DFT results

Formula	Symmetry	Case	Method	Remark	Smallest-magnitude principal value of the ¹⁷⁷Hf hyperfine tensor [MHz]	¹⁷⁷Hf HFC principal value Aii (second largest in magnitude) [MHz]	¹⁷⁷Hf principal hyperfine coupling constant (largest in magnitude) [MHz]
monoclinic HfO2	P21/c	Ba on Hf's site next to W on Hf's site, charge +1, spin 1/2, about C1 symmetry, nucleus: Hf with 7 O at 1.97 to 2.62 Å, 2.25 Å from the atom with the most spin	HSE06	a lower, rearranged state exists; the isotropic part lacks core polarization	-22.3	-23.4	-24.4
HfZrO4	Pc	N on O's site next to Ti on Hf's site, polar orthorhombic phase, Hf and Zr in alternate (001) planes, charge 0, spin 1/2, on the O site with 2 Hf and 1 Zr at a mean 2.11 Å, about C1 symmetry, nucleus: Hf with 6 O at 2.03 to 2.27 Å and 1 N at 2.26 Å, 2.26 Å from the atom with the most spin	HSE06	hardly checked against measurements for such a metal; this charge is never the stable one; the isotropic part lacks core polarization	-14.4	-15.0	-16.2
zircon-type HfO4Si	-	(Si_{Hf}–Ti_{Hf}) defect complex, charge +1, spin 1/2, about C1 symmetry, nucleus: Hf with 8 O at 2.07 to 2.48 Å, 2.16 Å from the atom with the most spin	HSE06	the isotropic part lacks core polarization	-15.1	-16.2	-17.4